First-principles data

crystal; symmetry; system; method; remark; result
Ru/o-HfO2/Ru stack in short circuit ((111)-oriented Pca2_1 film, (0001)-oriented metal); -; 6 cation planes thick, hcp Ru strained to fit the film, abrupt single-domain model, polarization counted from cubic fluorite, with 1/2 O removed and 1/2 F added for each outermost cation at its top interface, polarized away from the top interface, at the interface that the polarization points toward; r²SCAN+rVV10; not checked against measurements; "d(outermost film cations–first electrode plane) 2.78 Å; buckling of the first electrode layer 0.15 Å; electrode Bader charge (half nearest the interface) -0.86 e/nm²; mean O Bader charge (outermost O sites of the film) -1.27 e; height of the film's outermost O atom relative to its last cation plane 0.78 Å"
gaseous SiMe2(tBu); -; name: (tert-butyl)dimethylsilicon; binary-encounter-Bethe (BEB) theory on G0W0 levels//ωB97X-D3(BJ); not checked against measurements; "⟨σ_ion v⟩ for Maxwellian electrons at kT_e = 2 eV 8.2e-16 m³/s; ⟨σ_ion v⟩ for Maxwellian electrons at kT_e = 3 eV 5.5e-15 m³/s; ⟨σ_ion v⟩ for Maxwellian electrons at kT_e = 5 eV 3.3e-14 m³/s; ⟨σ_ion v⟩ for Maxwellian electrons at kT_e = 10 eV 1.6e-13 m³/s"
otherwise unpassivated AlN(10-10) surface; -; "reaction H2(g) + C2H5* → H* + C2H6(g) (exchange with a surface group; the molecule's H atom bonds to the surface group's C atom, and the rest of the molecule stays on the surface) at a surface Al atom, a neighbouring N bears H, 1.23 nm² cell"; r²SCAN+rVV10; not checked against measurements; "E_ads before reaction (negative = bound) -0.29 eV; energy change on going from the separated reactants to the separated products -0.10 eV; reaction energy ΔE, separated reactants → adsorbed products (before desorption) -0.59 eV; desorption energy of the volatile product 0.49 eV"
hexagonal GaN; -; iron–lithium complex (Fe_Ga–Li_Ga), charge -2, Cs symmetry, local vibrational mode: the 6th highest of 9, mainly a stretch of N-Li, in a phonon gap; r²SCAN; its lab check passed, but had no case like this; "mode frequency (harmonic) 486 1/cm; harmonic wavenumber ν̃ of the ⁶Li-labeled defect (⁶Li replacing ⁷Li) 512 1/cm; mode wavenumber in the harmonic approximation (one N 2.05 Å from the defect's Li labelled as ¹⁵N rather than ¹⁴N) 479 1/cm"
crystalline BP (F-43m) containing 6.25 Si_B impurities per hundred B sites (2.7×10²¹ cm⁻³); -; periodic array of neutral dopants, at the undoped r2SCAN lattice, no spin-orbit coupling; HSE06 on r²SCAN geometries; not checked against measurements; "εF − εc for rigid undoped-host bands at matched electron concentration 0.476 eV; rigid-band density of states at the Fermi level of the undoped host at the same electron concentration 9.5e+21 per eV per cm³"
HBr-adsorbed a-HfO2 (5.0 HBr/nm², initially bare surface); -; removal of one surface atom as H2O(g), 1.20 nm² cell; r²SCAN+rVV10; "not checked against measurements; a rebuilt layer, which a real surface needn't reach; an upper bound; one patch of a glass that a learned potential made"; energy of removal at the most favourable site found, using surface ligands where any are needed 1.56 eV
first activated complex formed as H3PO4 splits the gallium–oxygen bond of Ga(OH)F(H2O)-OGa(OH)2(H2O) (a cluster mimicking Ga2O3) in aqueous solution; -; "3 further explicit waters, etchant at 1 mol/L, a path on which the metal first binds the new group; at this point: Ga-O forms"; B3LYP-D4/C-PCM; -; "Ga(central)–O(leaving) bond length 1.898 Å; imaginary-mode frequency νi (magnitude) 55 1/cm; incipient Ga–O bond length 2.725 Å; angle θ between the incipient bond and the bond to the leaving group (LG) 68 °"
an O vacancy with added 2 H near the interface of amorphous HfO2 on amorphous SiO2; -; 2.0 Å into the amorphous HfO2 from interface 1; HSE06; "one site in one model; the passivant doesn't stay bonded at the defect; the defect moves or rebonds away from this site"; "total spin magnetization in charge state +3 1 Bohr magnetons; peak single-atom spin from Hirshfeld population analysis, on Hf, in the +3 charge state 0.35 Bohr magnetons"
amorphous HfO2 film on amorphous InGaZn4O7; -; "O vacancy with added N (charge +2; spin moment 1 μB; 0.6 Å into the amorphous HfO2 from the interface; nearest its centre are N at 0.0 Å, O at 1.4 Å and Ga at 2.0 Å) in a stack"; PBEsol on HSE06 geometries; "atoms' shifts narrowly missed their lab check; one small model of the interface; includes a wider rearrangement of the stack"; "defect-induced O 1s core-level binding energy shift (initial-state approximation, single atom at 3.2 Å from the defect centre, lower-valued of 2 groups there) 0.17 eV; change in O 1s binding energy on introducing the defect (initial-state model, single atom, higher in value of 2 kinds of site 3.2 Å from the defect centre) 0.29 eV; defect-induced initial-state ΔEB(Hf 4f) for one atom at a distance of 3.3 Å from the defect center 0.13 eV; defect-induced initial-state ΔEB(O 1s) for one atom at a distance of 3.3 Å from the defect center 0.30 eV"
amorphous InGaO_x (In/Ga = 1/1); -; Ga atom (bonded to 5 O at 1.83 to 2.13 Å), defect-free, quenched sample 6; r²SCAN with semicore states; "such values missed their lab check; a learned potential made the glass"; ⁷¹Ga QCC (C_Q) -14.2 MHz
isolated Co adatom on Ru(0001) whose top layer contains Sb at a fraction of 1/4; -; -; transition-state theory on RPBE with PBEsol's prefactor; "not checked against measurements; the added element's arrangement is assumed"; "hop frequency per pathway in the easiest direction at 25 °C 88 s⁻¹; hop frequency per pathway in the easiest direction at 100 °C 11000 s⁻¹; hop frequency per pathway in the easiest direction at 250 °C 2.8e+06 s⁻¹; hop frequency per pathway in the easiest direction at 400 °C 6.1e+07 s⁻¹"
reaction Co(Me-amd)2* → Co(CH3NC(CH3)NCH2)(Me-amd)* + H* on Co/Si-terminated CoSi(100) precovered with 3.8 I per nm²; -; 1.56 nm² cell, Me-amd: N,N'-dimethylacetamidinate; r²SCAN+rVV10//rev-vdW-DF2; "the same calculation in rev-vdW-DF2 missed its lab check on clean surfaces' barriers; the barrier may be far too high, as the path may not begin at the reactant's lowest pose; the search may have missed a lower arrangement of the layer; the clean surface was searched harder than the layer; the slab's lower magnetic state isn't used; may be bound too weakly, as this method favours another spin; it binds differently on the clean surface"; change in apparent activation energy relative to the clean surface, both measured from the gas phase 1.23 eV
HfC; #225; sodium diffusion via vacancies, on Hf's site, paired with a vacancy of Hf, rich limits set by the pure elements or spontaneous vacancies, ignoring other compounds; PBEsol on r²SCAN geometries; "the same calculation in r2SCAN missed its lab check; a lower path may be missing; diffusion in real samples may be far faster"; "diffusion activation energy at the equilibrium vacancy concentration under Hf-rich conditions 10.94 eV; diffusion activation energy at the equilibrium vacancy concentration under C-rich conditions 9.72 eV"
gaseous GaMe3(py)⁻; -; doublet, anion of: trimethyl(pyridine)gallium; ωB97X-D3(BJ); -; "central atom–ligand distance d(Ga–C) 2.019 Å; gallium–nitrogen distance 1.998 Å; smallest ∠(C–Ga–C) 112 °; maximum C-Ga-C angle 113 °; min ∠C-Ga-N 105 °; maximum C–Ga–N valence angle 106 °"
amorphous InGaZnO4; -; "In atom (neighbours O at 2.05, 2.11, 2.15, 2.17, 2.31 and 2.59 Å; nearest metal Zn at 3.06 Å; 5.27 Å from the defect) at an O vacancy holding one H (charge 0; as H on metal; the missing O was bonded to 1 In, 1 Ga and 1 Zn; nearest metals Ga at 1.9 Å, Zn at 1.9 Å, In at 2.5 Å, Ga at 2.6 Å and In at 2.9 Å)"; HSE06 on r²SCAN geometries; "a learned potential made the glass; it may ionize in a larger cell; this form is never the stable one in HSE06"; "s-projected atomic spin population (PAW sphere) 0.004 electrons; on-site p spin magnetisation within the PAW radius 0.002 electrons; atomic d spin population ρd within the PAW radius 0.001 electrons"
dissociation of CHOH* into COH* and H* on the Si-terminated HfSi(210) surface (lattice parameters b < c < a); -; -; harmonic transition-state theory on r²SCAN+rVV10//rev-vdW-DF2; the same calculation in rev-vdW-DF2 missed its lab check on barriers; "log10 of the rate constant of the forward reaction in s⁻¹ at 200 °C 1.1; log10 of the rate constant of the forward reaction in s⁻¹ at 300 °C 3.2; log10 of the rate constant of the forward reaction in s⁻¹ at 400 °C 4.7; log10 of the reverse reaction rate per site in s⁻¹ at unit coverages and 300 °C 6.8"